## β-bismuth(I) iodide, neutral iodine vacancy (V_I) (site 2 of 2), 24-atom cell, Bi-rich
DFT-r2SCAN results
remark: doubtful: it includes the strain energy of another functional's geometry
formation energy: 1.1 eV

## Ba2Sr7 (P-3m1), neutral Sr vacancy (next to 3 Ba and 5 Sr), 36-atom cell, Ba-rich
DFT-HSE06 results
remark: doubtful: it includes the strain energy of another functional's geometry
formation energy: 0.8 eV

## Ti6PtAu (Pm-3), neutral gold vacancy (V_Au), 32-atom cell, from the pure elements
PET-OMAD-S (machine-learned potential) results
formation energy: 4.1 eV

## Cr2Ru (Fd-3m), neutral helium at an interstitial site (He_i), 24-atom cell, Ru-rich
DFT-PBEsol results
formation energy: 5.0 eV

## Ga2AlTe3 (C2/m), neutral Te vacancy (next to 3 Ga), 36-atom cell, from the pure elements
r²SCAN+D3(BJ) results
formation energy: 2.8 eV

## MgCdSSe (P3m1), neutral H interstitial, 48-atom cell, from the pure elements
DFT-r2SCAN results
formation energy: 2.2 eV

## Sr3Cu2Sn7 (P2/m), neutral copper vacancy (V_Cu), 24-atom cell, from the pure elements
DFT-HSE06 results
remark: doubtful: it includes the strain energy of another functional's geometry
formation energy: 0.4 eV

## Sc5As3 (P63/mcm), neutral As vacancy, 32-atom cell, As-rich
DFT-r2SCAN results
formation energy: 4.6 eV

## SrMg2Ti2O7 (Imm2), neutral native oxygen interstitial (O_i), 24-atom cell, from the pure elements
DFT-r2SCAN results
formation energy: 1.4 eV

## ordered Hg0.75Zn0.25S (P-43m), neutral zinc vacancy (V_Zn), 32-atom cell, from the pure elements
DFT-PBEsol results
formation energy: 3.5 eV

## Ba4PdZn3 (Pmm2), neutral palladium vacancy (V_Pd), 32-atom cell, from the pure elements
WC results
remark: doubtful: it includes the strain energy of another functional's geometry
formation energy: 2.1 eV

## ScGeNbO6 (P42nm), neutral antisite germanium on the niobium sublattice (Ge_Nb), 36-atom cell, from the pure elements
DFT-r2SCAN results
formation energy: 6.2 eV

## ordered Ag3In0.5Al0.5 (P4/mmm), neutral silver vacancy (V_Ag) (next to 8 Ag and 4 Al), 32-atom cell, from the pure elements
OFR2 results
remark: doubtful: it includes the strain energy of another functional's geometry
formation energy: 0.8 eV

## GaAl6As7 (I-4m2), neutral lithium at an interstitial site (Li_i), 28-atom cell, from the pure elements
DFT-HSE06 results
remark: doubtful: it includes the strain energy of another functional's geometry
formation energy: 0.6 eV

## Sr2IrCoSi2 (P-4m2), neutral argon at an interstitial site (Ar_i), 24-atom cell, from the pure elements
DFT (LDA) results
remark: doubtful: it includes the strain energy of another functional's geometry
formation energy: 1.1 eV

## ZrPd14Bi (P4/mmm), neutral nitrogen at an interstitial site (N_i), 32-atom cell, from the pure elements
r²SCAN+D3(BJ)+SOC results
remark: doubtful: it includes the strain energy of another functional's geometry
formation energy: 1.6 eV